We ran r2SCAN+D3(BJ)-ATM on a sheet of Ga2TeSe (R3m) (1 layer) and found that its cleavage energy is 0.21 J/m^2. When an atomically thin sheet of TiSSe (No. 156) (5-layer stack) is calculated with PBE+D3(BJ), the cleavage energy is 0.57 J/m^2. When a sheet of ZrSn3Se8 (P-3m1) (2 layers) is calculated with r2SCAN+D3(BJ), the cleavage energy is 0.33 J/m^2. We ran LDA on a sheet of 3R-WS2 (R3m) (3 layers) and found that its cleavage energy is 0.30 J/m^2. We ran rev-vdW-DF2 on an atomically thin sheet of InS (indium(II) sulfide) (No. 194) (1 layer thick) and found that its cleavage energy is 0.26 J/m^2. When an atomically thin sheet of ordered InSe0.5S0.5 (No. 156) (3-layer stack) is calculated with PBE+D3(BJ), the cleavage energy is 0.30 J/m^2. We ran rev-vdW-DF2 on an atomically thin sheet of PbSiCSn (No. 25) (2-layer stack) and found that its cleavage energy is 0.33 J/m^2. When an atomically thin sheet of GeIn2Te4 (No. 166) (1 layer thick) is calculated with rev-vdW-DF2 (remark: doubtful), the cleavage energy is 0.33 J/m^2. We ran MACE-MPA-0+D3(BJ) (machine-learned potential) on a sheet of In3GaSe4 (Pm) (1 layer) and found that its cleavage energy is 0.27 J/m^2. When a sheet of Pt4SSe7 (Pm) (1 layer) is calculated with r2SCAN+D3(BJ), the cleavage energy is 0.42 J/m^2. When a sheet of BAs (P63/mmc) (2 layers) is calculated with rev-vdW-DF2, the cleavage energy is 0.32 J/m^2. We ran PBE+D3(BJ) on an atomically thin sheet of InP (indium monophosphide) (No. 129) (4-layer stack) and found that its cleavage energy is 0.87 J/m^2. We ran rev-vdW-DF2 on an atomically thin sheet of MoSeTe (No. 8) (1 layer thick) and found that its cleavage energy is 0.42 J/m^2. When an atomically thin sheet of InTe (indium(II) telluride) (No. 194) (2-layer stack) is calculated with PBE+D3(BJ), the cleavage energy is 0.30 J/m^2. We ran SevenNet-0+D3(BJ) (machine-learned potential) on an atomically thin sheet of BiSbSeTe2 (No. 11) (1 layer thick) and found that its cleavage energy is 0.39 J/m^2. When an atomically thin sheet of HfZrTiSe6 (No. 146) (2-layer stack) is calculated with rev-vdW-DF2, the cleavage energy is 0.36 J/m^2. When an atomically thin sheet of Y2Bi2Se3Te3 (No. 8) (2-layer stack) is calculated with PBE+D3(BJ), the cleavage energy is 0.56 J/m^2. We ran r2SCAN+D3(BJ) on an atomically thin sheet of MoReS4 (No. 12) (1 layer thick) and found that its cleavage energy is 0.49 J/m^2. When a sheet of TlGeF3 (P21/m) (2 layers) is calculated with rev-vdW-DF2, the cleavage energy is 0.25 J/m^2. When an atomically thin sheet of ordered SnS1.25Se0.75 (No. 6) (2-layer stack) is calculated with PET-OMAD-S+D3(BJ) (machine-learned potential), the cleavage energy is 0.53 J/m^2. We ran LDA+U on an atomically thin sheet of VCrO2Cl2 (No. 25) (1 layer thick) and found that its cleavage energy is 0.19 J/m^2. When an atomically thin sheet of PtS2 (platinum disulphide) (No. 164) (2-layer stack) is calculated with LDA, the cleavage energy is 0.35 J/m^2. When an atomically thin sheet of GeAsSe (No. 52) (1 layer thick) is calculated with PET-OMAD-S+D3(BJ) (machine-learned potential), the cleavage energy is 0.55 J/m^2. When a sheet of HfTe2 (P-3m1) (2 layers) is calculated with PBE+D3(BJ), the cleavage energy is 0.54 J/m^2. When an atomically thin sheet of In3GaTeSe3 (No. 8) (2-layer stack) is calculated with SevenNet-0+D3(BJ) (machine-learned potential), the cleavage energy is 0.29 J/m^2. When an atomically thin sheet of ordered InTe0.5Se0.5 (No. 8) (1 layer thick) is calculated with MACE-MPA-0+D3(BJ) (machine-learned potential), the cleavage energy is 0.30 J/m^2. When a sheet of TiSnS2Se2 (P2/m) (2 layers) is calculated with PBE+D3(BJ), the cleavage energy is 0.43 J/m^2. When a sheet of In2GaSe3 (Cm) (1 layer) is calculated with PBE+D3(BJ), the cleavage energy is 0.30 J/m^2. We ran rev-vdW-DF2 on an atomically thin sheet of SnGeSeTe (No. 11) (4-layer stack) (remark: doubtful) and found that its cleavage energy is 0.46 J/m^2. We ran MACE-MPA-0+D3(BJ) (machine-learned potential) on an atomically thin sheet of ordered Cd0.5Zn0.5Cl2 (No. 12) (1 layer thick) and found that its cleavage energy is 0.21 J/m^2. When a sheet of NbSe2 (P63/mmc) (3 layers) is calculated with PBE+D3(BJ), the cleavage energy is 0.68 J/m^2. When an atomically thin sheet of CdI2-type stannic selenide (2-layer stack) is calculated with SevenNet-l3i5+D3(BJ) (machine-learned potential), the cleavage energy is 0.34 J/m^2.